Simulation summary

## InGaWO6 in P-31c
r²SCAN results
magnitude of C_Q(Ga): 2.90 MHz
Ga NQR frequency ν_NQR (highest line): 1.45 MHz
EFG tensor eigenvalue V_zz for W: 10.0 ×10²¹ V/m²
(V_xx − V_yy)/V_zz at the W site: 0.00
EFG tensor eigenvalue V_zz for O: -4.32 ×10²¹ V/m²
(V_xx − V_yy)/V_zz at the O site: 0.94

## ordered ZnIn0.5Ga2.5 in Immm
r²SCAN results
magnitude of C_Q(In): 90.1 MHz
In NQR frequency ν_NQR (highest line): 15.0 MHz